Calculated properties

Crystal; System; Functional; Remark; Bond dissociation energy at 0 K [eV]
the gas-phase dissociation SF2Br → SFBr + F; -; CCSD(T)//ωB97X-D3(BJ); not checked against measurements; 1.96
gas-phase dissociation ZrCpCl → ZrCl + Cp; -; B2GP-PLYP-D3(BJ)//ωB97X-D3(BJ); "not checked against measurements; a ground state's spin is unsure"; 5.21
gas-phase dissociation AlH(iPr) → Al(iPr) + H; -; r²SCAN-D4//ωB97X-D3(BJ); not checked against measurements; 2.25
gas-phase dissociation Ni(dmamp) → Ni + dmamp; dmamp: 1-dimethylamino-2-methyl-2-propoxo; PBE0-D3(BJ)//ωB97X-D3(BJ); "not checked against measurements; the double hybrid and the other functionals disagree"; 3.41
Cl atom loss from gaseous POCl2 to form POCl; -; PBE0-D3(BJ)//ωB97X-D3(BJ); not checked against measurements; 1.87
gas-phase dissociation CH2tBu → tBu + CH2; parent molecule: neopentyl radical; B2GP-PLYP-D3(BJ)//ωB97X-D3(BJ); not checked against measurements; 3.97
gas-phase dissociation RhMe2 → RhMe + CH3; -; CCSD(T)//ωB97X-D3(BJ); "not checked against measurements; a ground state's spin is unsure"; 2.42
gas-phase dissociation PMe2(NHMe) → PMe(NHMe) + CH3; -; ωB97M-V//ωB97X-D3(BJ); not checked against measurements; 2.97